Computed values

As3Be4Ca2P (space group P1), substitutional Se on the As site (site 2 of 3), substitution level 1/15
functional: PBE
remark: doubtful
substitution energy: -0.06 eV

ordered Mg0.75Zn0.25O (space group R-3m)
functional: r²SCAN
volume: 9.4 Å³ per atom

Al4As2InP3 (space group Imm2), (100) surface plane, d_slab = 4.0 Å
functional: r²SCAN
ionization energy: 5.78 eV

AlGa3S2SeTe (space group P1)
functional: HSE06@PBE
calculated band gap: 2.08 eV